ZrW5N6 [P-31m, trigonal], +1% [1-100] uniaxial strain / PW91 / density of states within about 0.4 eV of the Fermi level 0.437 states/eV per atom
FeCoO2 [P3m1], -0.75% uniaxial strain along [0001] / vdW-DF-C09 / density of states within about 0.4 eV of the Fermi level 1.054 states/eV per atom / spin polarisation near the Fermi level -65.29 % / largest spin moment on one atom 3.616 μB
B-phase VO2 / GGA-PBE / density of states within about 0.4 eV of the Fermi level 0.413 states/eV per atom / spin polarisation near the Fermi level 92.30 %
In2V2O3S3 [C2, monoclinic], ferromagnetic / r²SCAN / density of states within about 0.4 eV of the Fermi level 0.259 states/eV per atom / spin polarisation near the Fermi level 96.05 % / largest spin moment on one atom 1.870 μB
AgCuAs2S2 [Pmn2_1, orthorhombic], -0.5% [100] uniaxial strain / PBE+D3 / density of states within about 0.4 eV of the Fermi level 0.092 states/eV per atom / energy relative to the unstrained cell 0.078 meV/atom / uniaxial stress, positive in tension -0.302 GPa
Zr4GeSb7 [Pm], +1.6% biaxial strain in the (001) plane, other dimensions held / GGA-PBEsol / density of states within about 0.4 eV of the Fermi level 0.322 states/eV per atom / mean in-plane stress, positive in tension 3.466 GPa
ordered PdNi3Ge3.5Si0.5 [Pm, monoclinic], (001) plane strained biaxially by -1% / r²SCAN / density of states within about 0.4 eV of the Fermi level 0.301 states/eV per atom / energy relative to the unstrained cell 2.344 meV/atom / mean in-plane stress, positive in tension -2.416 GPa
TiV3O8 [P2/m], at 5 GPa / rSCAN / density of states within about 0.4 eV of the Fermi level 0.399 states/eV per atom / spin polarisation near the Fermi level 99.48 % / largest spin moment on one atom 1.285 μB
Ta2NbCo9 [P-3m1, trigonal] / RPBE / density of states within about 0.4 eV of the Fermi level 1.047 states/eV per atom
Pt2MnSe3 [P-3m1], on the lattice of Pt2HgSe3 / GGA-PBE / density of states within about 0.4 eV of the Fermi level 0.322 states/eV per atom / spin polarisation near the Fermi level -43.05 % / largest spin moment on one atom 4.568 μB
Ga, two-dimensional crystal / WC (remark: doubtful) / density of states within about 0.4 eV of the Fermi level 0.377 states/eV per atom
V2STe2 [P-6m2, hexagonal], ferromagnetic / GGA-PBEsol / density of states within about 0.4 eV of the Fermi level 0.655 states/eV per atom / spin polarisation near the Fermi level -28.47 % / largest spin moment on one atom 1.005 μB
Ge3N2P2 [Pm] / GGA-PBE / density of states within about 0.4 eV of the Fermi level 0.124 states/eV per atom
MoReS2Te2 [Imm2, orthorhombic] / GGA-PBE / density of states within about 0.4 eV of the Fermi level 0.384 states/eV per atom
RuCo2TiSi8 [Pmmm, orthorhombic], at the lattice parameters of RuCo2NiSi8 / r²SCAN / density of states within about 0.4 eV of the Fermi level 0.428 states/eV per atom
Pt2Ge [Pnma, orthorhombic] / DFT-LDA / density of states within about 0.4 eV of the Fermi level 0.250 states/eV per atom